Simulation summary

| compound | symmetry | case | functional | result | experimental value |
|---|---|---|---|---|---|
| CsThIr3Si3 | P4/nmm | - | r2SCAN+rVV10 | theoretical density 8.98 g/cm³; cohesive energy 6.44 eV per atom; total DOS at the Fermi energy 0.352 per eV per atom | - |
| Cs2Ca2(SO4)3 | P213 | - | r²SCAN | theoretical density 3.40 g/cm³; decomposition energy (negative if stable) -8 meV/atom; cohesive energy 4.82 eV per atom | - |
| Zr4Hg2C3 | P-3m1 | - | r²SCAN | theoretical density 9.08 g/cm³; decomposition energy (negative if stable) -17 meV/atom; cohesive energy 5.97 eV per atom; total DOS at the Fermi energy 0.19 per eV per atom | - |
| ScTi2TaC4 | R-3m | - | r²SCAN | theoretical density 6.99 g/cm³; decomposition energy (negative if stable) 75 meV/atom; cohesive energy 7.31 eV per atom; total DOS at the Fermi energy 0.15 per eV per atom | - |
| Mn2AsTe | I-42d | - | r²SCAN | theoretical density 4.73 g/cm³; decomposition energy (negative if stable) 204 meV/atom; cohesive energy 3.22 eV per atom; total DOS at the Fermi energy 0.29 per eV per atom | - |
| Nb3Fe3Al2 | P63/mmc | - | r²SCAN | theoretical density 7.08 g/cm³; decomposition energy (negative if stable) 44 meV/atom; cohesive energy 5.27 eV per atom; total DOS at the Fermi energy 0.75 per eV per atom | - |
| VAl4 | P21/m | no spin | r²SCAN | theoretical density 3.43 g/cm³; cohesive energy 4.00 eV per atom; total DOS at the Fermi energy 0.26 per eV per atom | - |
| cubic BaCl2 | Fm-3m | - | r2SCAN+rVV10 | theoretical density 3.57 g/cm³; cohesive energy 4.63 eV per atom | BaCl2 (Pnma): density 3.9 g/cm³ (given as relative density), cohesive energy 4.42 eV per atom (heats of formation) |
| Sc2TiO5 | Cmcm | - | r²SCAN | theoretical density 3.62 g/cm³; decomposition energy (negative if stable) 8 meV/atom; cohesive energy 7.01 eV per atom | - |
| Ba2Sr3V3O13 | P63/m | - | r2SCAN+U | theoretical density 4.32 g/cm³; decomposition energy (negative if stable) 36 meV/atom | - |
| NaLiZnGeO4 | I-4 | - | r2SCAN+rVV10 | theoretical density 4.11 g/cm³; cohesive energy 4.42 eV per atom | - |
| CaInN | Pmma | - | r²SCAN | theoretical density 4.80 g/cm³; cohesive energy 3.67 eV per atom; total DOS at the Fermi energy 0.17 per eV per atom | - |
| ZrAuGa | P63mc | - | r²SCAN | theoretical density 10.66 g/cm³; decomposition energy (negative if stable) -46 meV/atom; cohesive energy 4.67 eV per atom; total DOS at the Fermi energy 0.30 per eV per atom | - |
| Sc2W5B7 | Cmcm | - | r²SCAN | theoretical density 12.00 g/cm³; decomposition energy (negative if stable) 92 meV/atom; cohesive energy 7.03 eV per atom; total DOS at the Fermi energy 0.26 per eV per atom | - |
| Mg16Al13 | I-43m | - | r²SCAN | theoretical density 2.16 g/cm³; decomposition energy (negative if stable) 20 meV/atom; cohesive energy 2.55 eV per atom; total DOS at the Fermi energy 0.32 per eV per atom | - |
| FeSi-type manganese monosilicide | - | - | r²SCAN | theoretical density 5.82 g/cm³; decomposition energy (negative if stable) -10 meV/atom; cohesive energy 4.27 eV per atom; total DOS at the Fermi energy 0.25 per eV per atom | density 5.9 g/cm³ (cubic) |